1. wurtzite cadmium sulfide, -0.8% (0001) biaxial strain: LDA calculated E_g^dir 1.000 eV; vs measured: unstrained CdS (wurtzite, P63mc): band gap = 2.5 eV